compound & space group & experiment & method & remark & net magnetic moment [μB/atom] \\
\hline
CsCrSnCl₆ & F-43m & - & r²SCAN+U & - & 0.00 \\
ordered Si₃I₃.₅Br₃.₅ & P1 & - & r²SCAN+D4 & - & 0.00 \\
Gd₄PdAs₄ & R3m & - & DFT-r2SCAN & the magnetic order is undecided & 0.00 \\
AgRuF7 & C2/m & - & DFT-r2SCAN & - & 0.00 \\
YNiAl₂ & Cmcm & - & DFT-r2SCAN & - & 0.00 \\
RaSnSe2S & Pnma & - & r²SCAN+rVV10 & - & 0.00 \\
Co₂WAl & Fm-3m & - & DFT-r2SCAN & - & 0.74 \\
NaSnCl3 & R3m & - & DFT-r2SCAN & - & 0.00 \\
Lu2Ni14Si3 & R-3m & - & DFT-r2SCAN & - & 0.00 \\
Li2NiMn3O8 & R-3m & LiNi0.5Mn1.5O4 (alloy, spinel): saturation moment per atom 0.469 μB (4.2 K) & DFT-PBE & - & 0.50 \\
CsKH2 & R-3m & - & r²SCAN+rVV10 & - & 0.00 \\
NiFeOF3 & C2/m & - & r²SCAN+rVV10 & - & 0.50 \\